Calculated properties

* Ti₂MoTe₆ in P6̄m2, at the lattice parameters of W₂MoTe₆: r2SCAN+rVV10 density of states within about 0.2 eV of the Fermi level 0.312 states/eV per atom
* Hf₄NbGa₃ in I4/mmm: MACE-MPA-0 (machine-learned potential) bulk modulus 141 GPa
* SnSi3 in P-4m2: SevenNet-0 (machine-learned potential) formation energy 0.11 eV per atom
* Os2Sb2TeS in P-1, -1.2% uniaxial strain along [010]: LAK calculated smallest direct gap 1.149 eV